Computed values

Calculations on an O-on-N substitution (O<sub>N</sub>) (next to 3 Al and 1 In) in ordered In<sub>0.5</sub>Al<sub>0.5</sub>N (space group P3m1) (on 1 of 18 sublattice sites) with GGA-PBEsol yield a length of lattice vector a of 3.309 angstrom, a cell parameter along the c axis of 5.484 angstrom, an average distance from the dopant site to its 4 nearest neighbors of 2.109 angstrom and a change in average atomic volume of 0.748 %.
Calculations on a freestanding sheet of ordered BiSbSe<sub>0.5</sub>STe<sub>1.5</sub> with GGA-PBE yield an EA of 4.75 eV.
Experimentally, undoped Al2O3 (θ, C2/m) has a band gap of 7.4 eV. With revPBE+D3, we obtain for the neutral O vacancy (V<sub>O</sub>) (site 2 of 3) in theta-Al<sub>2</sub>O<sub>3</sub> (space group C2/m) (30-atom supercell) a calculated width of the largest electronic gap close to E<sub>F</sub> of 3.671 eV and a calculated energy gap between occupied and unoccupied states of 3.671 eV.
Calculations on a Cl-on-O substitution (Cl<sub>O</sub>) (site 1 of 5) in Y<sub>2</sub>GeSiO<sub>7</sub> (space group Cm) (on 1 of 21 sublattice sites) with vdW-DF2 yield a total spin magnetic moment of the cell of 1 μB and a maximum local spin moment of 0.385 μB.
With PET-MAD-S 1.6 (machine-learned potential), we obtain for Pb<sub>2</sub>SnS<sub>2</sub>Te (space group P3m1) a K<sub>0</sub> of 49 GPa.
In the lab, bulk CdO (Fm-3m) shows an optical gap of 2.5 eV. With HSEsol, we obtain for the (11-20) surface of wurtzite CdO (space group P63mc) (3.6 Å film) a calculated E<sub>gap</sub> of 2.38 eV.
Calculations on a freestanding sheet of PbFCl-type SrFI (layer number N = 1) with r2SCAN+D4+SOC yield a hole conductivity effective mass (directional harmonic mean) of 0.678 m_0.
Calculations on an YNbO<sub>4</sub>(001) slab (space group P2/c) (8.0 Å thick film) with HSE06@PBE yield an ionization potential of 8.41 eV.
With PET-MAD-S 1.6 (machine-learned potential), we obtain for KSbSe<sub>2</sub> (space group P2/c) (remark: without LO-TO splitting) a maximum zone-center phonon frequency (no LO-TO splitting) of 219 cm-1.
With GGA-PBEsol, we obtain for the neutral Mg vacancy (V<sub>Mg</sub>) in ordered Mg<sub>0.5</sub>Zn<sub>0.5</sub>O (space group P3m1) (36-atom simulation cell, -4.5% equibiaxial strain parallel to (0001)) an average outward movement of the atoms coordinating the defect site of 0.131 angstrom and a largest displacement magnitude among host-lattice atoms of 0.176 angstrom.
Calculations on the (11-20) surface of delafossite LaCuO2 (space group R-3m) (5.8 Å film) with GGA-PBE yield an EA of 1.57 eV.
With r²SCAN, we obtain for a neutral v_B center (site 2 of 2) in hexagonal B4 La1 Lu1 Rh6 (space group No. 191) (36-atom cell) a near-Fermi-level density of states (DOS, window half-width ≈ 0.4 eV) of 0.367 states/eV per atom.
Experimentally, Ga2O3 (C2/m) has an electron affinity of 4 eV. Calculations on a monoclinic Ga<sub>2</sub>O<sub>3</sub>(110) slab (9.0 Å thick film) with PBE0@PBE (remark: doubtful: the cells may differ in a second way, such as a distortion that only some of them made, so their differences needn't come from the stated change) yield an EA of 4.39 eV.
With PW91, we obtain for the (11-20) surface of Nb2CN (space group P3m1) (4.9 Å film) (remark: doubtful: it includes the strain energy of another functional's geometry) a specific surface energy of 1.37 J m-2.
With PBE+D3, we obtain for the (100) surface of Ga2PAs (space group C2/m) (19.7 Å film) an ionization potential of 4.54 eV.
With GGA-PBEsol, we obtain for ordered Hf<sub>0.5</sub>Zr<sub>0.5</sub>Ge<sub>0.5</sub>Si<sub>0.5</sub>O<sub>4</sub> (space group I-4) (remark: doubtful) a hole conductivity effective mass (directional harmonic mean) of 1.450 m_0.